Simulation summary

Mn3O12P3Sr in Imma by r2SCAN+U → Vzz at the Sr nucleus 3.73 ×10²¹ V/m², (Vxx − Vyy)/Vzz at the Sr site 0.70, magnitude of the Sr quadrupole coupling constant 27.5 MHz, highest zero-field quadrupole resonance frequency of the Sr nuclei 4.40 MHz
HfInZr2 in P4/mmm by r²SCAN → magnitude of the Zr quadrupole coupling constant 12.6 MHz, highest zero-field quadrupole resonance frequency of the Zr nuclei 3.79 MHz, Vzz at the In nucleus -0.97 ×10²¹ V/m², (Vxx − Vyy)/Vzz at the In site 0.00, magnitude of the In quadrupole coupling constant 18.0 MHz, highest zero-field quadrupole resonance frequency of the In nuclei 3.00 MHz